First-principles data

DFT-HSE06 predicts that Te-site Ta (Ta$_{\mathrm{Te}}$) in Na$_2$SiTeO$_6$ [R3] (1/4 substitution) (remark: doubtful: two programs disagree under PBEsol) has a substitutional energy of -3.90 eV. DFT-PBEsol predicts that Cd-site Ta (Ta$_{\mathrm{Cd}}$) in CdAs$_2$ [I4$_1$22] (1/8 substitution) has a substitutional energy of 2.27 eV. DFT-PBEsol predicts that Ga-site Al (Al$_{\mathrm{Ga}}$) in Hf$_4$FeGa [P4/mcc] (1/4 substitution) has a substitutional energy of 0.48 eV. DFT-PBEsol predicts that vanadium-site Nb (Nb$_{\mathrm{V}}$) in VNi$_2$Ga [I4/mmm] (1/8 substitution) has a substitutional energy of -0.11 eV.